First-principles data

Ta2NbW5 in Cmmm was studied in WC (remark: doubtful: it includes the strain energy of another functional's geometry), where its energy relative to the I4/mmm order equals 6.507 meV/atom. Sc4BiSe3 in P2/c was studied in MS-PBEl (remark: doubtful: it includes the strain energy of another functional's geometry), where its energy relative to the I4/mmm order equals -22.16 meV/atom. Yb4SiSe3 in P2/c was studied in HSE12s (remark: doubtful: it includes the strain energy of another functional's geometry), where its energy relative to the I4/mmm order equals -24.51 meV/atom. Within PET-OMat-S (machine-learned potential), PdAu2 in Cmcm is found to have an energy relative to the I4/mmm order of -11.39 meV/atom. Ti6MoCu in Cmmm was studied in MACE-MPA-0 (machine-learned potential), where its energy relative to the I4/mmm order equals 8.610 meV/atom. NaAcPb2S4 in F222 was studied in PET-OMat-S+D3(BJ) (machine-learned potential), where its energy relative to the I4/mmm order equals 19.50 meV/atom. Mg2Sc2Pd3Pt9 in Cm (Cm order with 33% unlike pairs) was studied in r2SCAN+SOC (remark: doubtful: it includes the strain energy of another functional's geometry), where its energy relative to the I4/mmm order equals 2.434 meV/atom. Sc4CSeS2 in F222 was studied in PET-OMAD-S (machine-learned potential), where its energy relative to the I4/mmm order equals 18.55 meV/atom. Mn3Co4Ge in Cmmm was studied in BEEF-vdW (remark: doubtful: it includes the strain energy of another functional's geometry), where its energy relative to the I4/mmm order equals 27.64 meV/atom. TiRu4Al3 in Cmcm was studied in r²SCAN, where its energy relative to the I4/mmm order equals 2.755 meV/atom. NiAu2 in Cmmm (Cmmm order) was studied in WC (remark: doubtful: it includes the strain energy of another functional's geometry), where its energy relative to the I4/mmm order equals 38.75 meV/atom. Within HSE06, Ba4Rh2AgAuN2 in P4/mmm (P4/mmm order with 0% unlike pairs) (remark: doubtful: it includes the strain energy of another functional's geometry) is found to have an energy relative to the I4/mmm order of -1.560 meV/atom.